Si(100)-(2×1), with one H on each dimer atom, reaction Si-H* + TiBr4 → Si-TiBr3* + HBr, 1.18 nm² cell, gas at 10 Pa | transition-state theory on optB88-vdW//r2SCAN+rVV10 (remark: r2SCAN+rVV10 missed its lab check on sticking probabilities; with estimated vibrations) | log10 of the rate constant of the reaction from the adsorbed state in s⁻¹ (250 °C) -3.3
wurtzite GaN, As-H pair (As_N–H_i), charge +1, Cs symmetry, local vibrational mode: the 2nd highest of 4, a bend or wag of H across its bond to N | DFT (r2SCAN) | share of the mode's kinetic energy (on the defect's H) 0.93 | share of the mode's kinetic energy (on an N 1.03 Å from the defect's H) 0.06 | angle of the motion from the c axis (for the defect's H) 47 degrees
Rh adatom on freestanding 1H-MoS2 (monolayer, ε = 2% biaxial tension) with one S vacancy on each side, nearest to each other | rev-vdW-DF2 on r2SCAN+rVV10 geometries (remark: the same calculation in r2SCAN+rVV10 missed its lab check) | binding energy (at its deepest site, against the free atom, positive if bound) 5.09 eV | energy relative to the free atom (at the transition state for passing through) -3.65 eV | energy relative to an adatom on the pristine sheet (at its deepest site) -1.70 eV | energy relative to an adatom on the pristine sheet (at the transition state for passing through) -0.26 eV
4H-SiC, interstitial F (F_i), 4H polytype, charge +1 | DFT (r2SCAN) (remark: such values missed their lab check) | initial-state C 1s binding-energy shift from the perfect crystal (one atom 3.3 Å from the defect's centre) 0.49 eV | initial-state C 1s binding-energy shift from the perfect crystal (one atom 3.5 Å from the defect's centre) 0.47 eV | initial-state C 1s binding-energy shift from the perfect crystal (one atom 4.1 Å from the defect's centre) 0.81 eV
the aqueous half-reaction [MoO3F(H2O)2]⁻ + e⁻ ⇌ [MoOF(OH)4]²⁻ | PBE0-D3(BJ)/SMD//B3LYP-D4 with 12 explicit outer waters (remark: the method's mean absolute error on like measurements is 0.19 V) | standard reduction potential vs SHE -0.42 V
initially bare AlN(10-10), after replacing 6.5 N per nm² by 3 F each, 0.93 nm² cell | HSE06//r2SCAN+rVV10 (remark: a rebuilt layer, which a real surface needn't reach) | highest occupied level of the slab's upper half (relative to vacuum) -7.66 eV | lowest unoccupied level of the slab's upper half (relative to vacuum) -2.82 eV
Σ3 (22-1)_1/(001)_2 ATGB (rotation axis [1-10]) in diamond-cubic C | hybrid DFT (HSE06) (remark: from thin grains and few k-points, so it can be tenths of an eV off; the two grains' band edges are offset, which narrows the gap; a lower structure may exist) | computed band gap 2.52 eV | highest occupied level relative to the bulk valence band maximum -0.01 eV | lowest empty level relative to the bulk conduction band minimum -2.73 eV
a-InGaZnO4 obtained at a quenching rate of 3 K ps⁻¹, Zn atom (bonded to 4 O at 1.97 to 2.06 Å), defect-free, quenched sample 4 | LAK on r2SCAN geometries (remark: such values missed their lab check; a learned potential made the glass) | quadrupole coupling C_Q of ⁶⁷Zn 25.5 MHz
neutral Mn atom interacting with a neutral Rb atom in vacuum, lowest electronic state found, positive if the Rb end is positive | scalar-relativistic r2SCAN | dipole moment (3.25 Å apart) 2.40 D | dipole moment (3.5 Å apart) 2.73 D
an O vacancy in amorphous In-Zn oxide (In:Zn = 1:3), mean over samples | DD-PBE0 (remark: a learned potential made the glass; not checked against measurements) | long-range migration barrier from the deepest site (charge +2) 1.37 eV
amorphous In2O3, O atom (bonded to 3 In at 2.09 to 2.15 Å) (the higher in coupling of 2 such), defect-free, quenched sample 2 | HSE06 on r2SCAN geometries (remark: such values missed their lab check; a learned potential made the glass) | quadrupole coupling C_Q of ¹⁷O 4.86 MHz
one Ni atom on free-standing graphene with a single C vacancy under 6% biaxial tensile strain | r2SCAN+rVV10 (remark: this method missed its lab check) | binding energy (at its deepest site, against the free atom, positive if bound) 7.18 eV | energy relative to bulk Ni (at its deepest site) -2.33 eV | energy relative to an adatom on the pristine sheet (at its deepest site) -5.28 eV